rev-vdW-DF2 run on Zn(C2H5)2 adsorbed on Mo(110) with a precoverage of 3.6 N(CH3)2 nm⁻², cell cross-section 1.12 nm^2 (remark: this method missed its lab check on clean surfaces; the layer rearranges into a higher form than its reference, and a lower one may exist; an adsorbed state may be short-lived; it may split as it lands) finished: change in adsorption energy from the clean surface (positive if weaker) = 1.21 eV
optB88-vdW//rev-vdW-DF2 run on CH3CH2O adsorbed on Ir(111) precovered with 1.9 (MeCp) per nm², 1.61 nm² cell (remark: the same calculation in rev-vdW-DF2 missed its lab check on clean surfaces; the clean surface's cell may differ in width) finished: change in adsorption energy from the clean surface (positive if weaker) = 0.02 eV
optB88-vdW//rev-vdW-DF2 run on H2O on Rh(111) with 2.5 Me-amd nm⁻² preadsorbed, 1.57 nm² cell, Me-amd: N,N'-dimethylacetamidinate (remark: the same calculation in rev-vdW-DF2 missed its lab check on clean surfaces; the clean surface's cell may differ in width; it binds differently on the clean surface) finished: change in adsorption energy from the clean surface (positive if weaker) = -0.11 eV